Simulation summary

DFT-PBE predicts that tetragonal YC$_{2}$ has a density of states within about 0.2 eV of the Fermi level of 0.264 states/eV per atom and a mean Fermi velocity of 9.185 10⁵ m/s.

DFT-PBE gives ZrSiC$_{2}$ (No. 186) a lowest optical phonon at the zone centre (negative if imaginary) of 15.36 cm⁻¹.

HSE06@PBE predicts that In5Ga3Se5S3 (Pm) has a calculated smallest direct gap of 1.381 eV.

DFT-PBEsol predicts that Ni$_{2}$HfSi$_{2}$ (No. 139) (+1% biaxial strain in the (001) plane) has a density of states within about 0.2 eV of the Fermi level of 0.493 states/eV per atom, an energy relative to the unstrained cell of 1.595 meV/atom and a mean in-plane stress, positive in tension of 2.130 GPa.